Computed values

Ba1 O6 Si1 Te1 (P-6c2) | r²SCAN | theoretical density: 5.156 g/cc | avg. NN distance rNN: 1.917 Å | a: 4.980 Å | cell length c: 11.66 Å | ⟨d⟩ from the Si site to its 6 NNs: 1.805 Å
Bi1 In1 O4 (Cmmm), (001) plane strained biaxially by +0.75% | PBEsol | volume: 13.6 Å³ per atom
Bi1 Cu1 Sn1 (F-43m) | PET-OMat-S (machine-learned potential) | volume: 25.1 Å³ per atom
Ge1 S1 Sc1 (P4/nmm) | HSE06 | electronic density of states near the Fermi level (within about 0.2 eV): 0.265 states/eV per atom